Simulation summary

| compound | symmetry | theory | absorption of a small sphere in water (400 to 700 nm) [μm²/μm³] | absorption of a small sphere in water (700 to 1350 nm) [μm²/μm³] |
|---|---|---|---|---|
| ZrGa3 | Pm-3m | DFT-r2SCAN | 14 | 3.5 |
| CaIn4Ga2 | #125 | DFT-r2SCAN | 8.7 | 3.3 |
| Sc4CS2 | #65 | DFT-r2SCAN | 20 | 12 |
| TaP | #109 | DFT-r2SCAN | 10 | 4.2 |
| Mg4NbPd5 | #123 | DFT-r2SCAN | 23 | 4.4 |
| SrCu9Ga4 | #140 | DFT-r2SCAN | 20 | 4.0 |
| La2CuGa10 | #139 | DFT-r2SCAN | 10 | 3.5 |
| Ti2Pd9Al | P4/mmm | DFT-r2SCAN | 8.9 | 2.1 |
| Y3Pd12Sn | P4/mmm | DFT-r2SCAN | 11 | 5.3 |
| Sn5TeSe5 | #12 | r2SCAN+rVV10 | 10 | 5.1 |
| Pd2Zn3Al | #15 | DFT-r2SCAN | 20 | 3.9 |
| Ni2AgGa2 | P4/mbm | DFT-r2SCAN | 15 | 7.7 |
| BaCu4Zn9 | #140 | DFT-r2SCAN | 15 | 4.4 |
| ZnGaAl4 | #63 | DFT-r2SCAN | 3.9 | 1.0 |
| Ta4Mn3Co | #47 | DFT-r2SCAN | 7.5 | 2.6 |
| BaSrAuGe2Si | #69 | DFT-r2SCAN | 12 | 6.5 |
| Ba2MgAg6Al | #166 | DFT-r2SCAN | 35 | 4.7 |
| Ti3Ta | Pmm2 | DFT-r2SCAN | 12 | 4.7 |
| MnFeAl2 | #65 | DFT-r2SCAN | 13 | 4.8 |
| VCrB | #63 | DFT-r2SCAN | 9.0 | 2.8 |
| ScRu2Al | #123 | DFT-r2SCAN | 17 | 6.8 |
| SrIrGaAl3 | #51 | DFT-r2SCAN | 10 | 5.8 |
| TiNbPt14 | #123 | DFT-r2SCAN | 9.5 | 2.5 |
| La6Sn2NF | #225 | r2SCAN+rVV10 | 20 | 8.4 |
| Sc3CuSi3 | #12 | DFT-r2SCAN | 14 | 7.0 |
| KU2Se6 | #71 | r2SCAN+rVV10 | 15 | 4.3 |
| BaMgZn3 | #131 | DFT-r2SCAN | 19 | 6.2 |
| CaY2Zn | #123 | DFT-r2SCAN | 32 | 5.8 |
| Sr2MgAu3Ga4 | P-4m2 | DFT-r2SCAN | 26 | 6.0 |
| NbCo2Rh | #123 | DFT-r2SCAN | 6.3 | 1.9 |
| Li2Sm2Ge3 | Cmcm | DFT-r2SCAN | 12 | 5.8 |
| LiZn13 | #226 | DFT-r2SCAN | 7.3 | 1.9 |